DFT results

Formula, Case, Method, Remark, Result
bare MgO(100), "ordered monolayer of the sulfonic acid C6H6O3S (R-SO3H → RSO3* + H*, R = phenyl, H* on a surface anion), 3.79 molecules per nm², 2 per cell", rev-vdW-DF2, this kind of calculation missed its lab check; such changes were mostly too negative, "ΔΦ (vacuum level shift, no band bending) -0.28 eV"
bare monoclinic ZrO₂(1̄11) substrate, "ordered monolayer of the carboxylic acid C12H22O2 (R-COOH → RCOO* + H*, R = undec-10-enyl, H* on a surface anion), 2.25 molecules per nm², 1 per cell", optB88-vdW on rev-vdW-DF2 geometries, this kind of calculation missed its lab check; such changes were mostly too negative, "ΔΦ (vacuum level shift, no band bending) -1.13 eV"
"hydroxylated rutile SnO2(110), with 4.7 terminal OH and 4.7 bridging OH per nm²", "ordered monolayer of the aminosilane C22H49NSi (O-H* + R-SiMe2(NMe2) → O-SiMe2R* + HNMe2, R = octadecyl), 3.11 molecules per nm², 2 per cell", optB88-vdW on rev-vdW-DF2 geometries, this kind of calculation missed its lab check; sensitive to the slab's thickness; such changes were mostly too negative, "ΔΦ (vacuum level shift, no band bending) -0.46 eV"
clean hexagonal La₂O₃(0001), "ordered monolayer of the alcohol C8H18O (R-OH → RO* + H*, R = octyl, H* on a surface anion), 2.99 molecules per nm², 2 per cell", BEEF-vdW on rev-vdW-DF2 geometries, this kind of calculation missed its lab check; such changes were mostly too negative; includes a rearrangement of the surface, "ΔΦ (vacuum level shift, no band bending) -1.05 eV"
pristine NiAl(110), "ordered monolayer of the amine C6H7N (R-NH2 → RNH2*, R = phenyl), 3.46 molecules per nm², 2 per cell", optB88-vdW on rev-vdW-DF2 geometries, this kind of calculation missed its lab check; such changes were mostly too negative; noisy by about 0.05 eV, ΔΦ -1.94 eV
clean (11̄02) facet of α-phase Al₂O₃, "ordered monolayer of the thiol C6H6S (R-SH → RS* + H*, R = phenyl, H* on a surface anion), 4.11 molecules per nm², 2 per cell", r2SCAN+rVV10 on rev-vdW-DF2 geometries, this kind of calculation missed its lab check; such changes were mostly too negative, "ΔΦ (vacuum level shift, no band bending) 0.37 eV"
pristine AlN(101̄0), "ordered monolayer of the amine C6H7N (R-NH2 → RNH2*, R = phenyl), 4.32 molecules per nm², 2 per cell", BEEF-vdW on rev-vdW-DF2 geometries, "this kind of calculation missed its lab check; such changes were mostly too negative; protons moved, so the layer isn't quite the equation's product", "ΔΦ (vacuum level shift, no band bending) -0.32 eV"
bare Cu(100) substrate, "ordered monolayer of the phosphonic acid C11H26NO3P (R-PO(OH)2 → RPO3H* + ½ H2, R = 11-aminoundecyl), 3.94 molecules per nm², 1 per cell", BEEF-vdW on rev-vdW-DF2 geometries, this kind of calculation missed its lab check; such changes were mostly too negative, ΔΦ -2.17 eV
clean wz-ZnO(101̄0) surface, "ordered monolayer of the thiol C6H5F9S (R-SH → RS* + H*, R = 1H,1H,2H,2H-perfluorohexyl, H* on a surface anion), 2.98 molecules per nm², 1 per cell", BEEF-vdW on rev-vdW-DF2 geometries, this kind of calculation missed its lab check; such changes were mostly too negative, "ΔΦ (vacuum level shift, no band bending) 0.31 eV"
bare Ir(111) substrate, "ordered monolayer of the thiol C11H25NS (R-SH → RS* + ½ H2, R = 11-aminoundecyl), 4.49 molecules per nm², 2 per cell", r2SCAN+rVV10 on rev-vdW-DF2 geometries, this kind of calculation missed its lab check; such changes were mostly too negative, ΔΦ -2.35 eV
bare Re(0001) substrate, "ordered monolayer of the thiol C18H38S (R-SH → RS* + ½ H2, R = octadecyl), 4.36 molecules per nm², 2 per cell", rev-vdW-DF2, this kind of calculation missed its lab check; such changes were mostly too negative, ΔΦ -1.83 eV
pristine ZrN(100), "ordered monolayer of the phosphonic acid C18H39O3P (R-PO(OH)2 → RPO3H* + ½ H2, R = octadecyl), 3.82 molecules per nm², 2 per cell", optB88-vdW on rev-vdW-DF2 geometries, this kind of calculation missed its lab check; such changes were mostly too negative; noisy by about 0.05 eV, ΔΦ 0.29 eV